Simulation summary

With HSE06 hybrid DFT, we obtain for a defect pair of a Li interstitial defect and a Fe dopant on a Ga site in hexagonal gallium mononitride (charge +1, spin 5/2, about Cs symmetry, nucleus: N with 3 Ga at 1.94 to 1.95 Å and 1 Fe at 1.97 Å, 1.97 Å from the atom with the most spin) a ¹⁴N principal hyperfine coupling constant (smallest in magnitude) of 4.16 MHz, an intermediate-magnitude principal value of the ¹⁴N hyperfine tensor of 4.16 MHz, a ¹⁴N HFC tensor principal value of greatest magnitude of 7.04 MHz and a core spin-polarisation contribution to the ¹⁴N Fermi contact term of -1.53 MHz.
With HSE06 hybrid DFT, we obtain for Be on Al's site next to Ge on Al's site in wurtzite AlN (P63mc) (charge -1, spin 1/2, about Cs symmetry, nucleus: N with 3 Al at 1.86 to 1.89 Å and 1 Ge at 2.00 Å, 2.0 Å from the atom with the most spin, mean of 2 alike) (remark: this charge is never the stable one) a ¹⁴N principal hyperfine coupling constant (smallest in magnitude) of 73.3 MHz, an intermediate-magnitude principal value of the ¹⁴N hyperfine tensor of 73.5 MHz, a ¹⁴N HFC tensor principal value of greatest magnitude of 91.6 MHz and a core spin-polarisation contribution to the ¹⁴N Fermi contact term of -4.76 MHz.